DFT results

| formula | symmetry | case | theory | heat of formation [eV per atom] |
|---|---|---|---|---|
| tetragonal AgAlGeO$_4$ | I$\bar{4}$, tetragonal | ordering with I$\bar{4}$ symmetry, 33% of pairs unlike | DFT (r2SCAN) | -1.95 |
| tetragonal ScAuAg | P4/mmm, tetragonal | - | DFT (PBEsol) | -0.61 |
| TiSnS4 | P2/m | - | r²SCAN+rVV10 | -1.03 |
| tetragonal CoPt$_7$ | I4/mmm, tetragonal | - | PET-OMat-S (machine-learned potential) | -0.05 |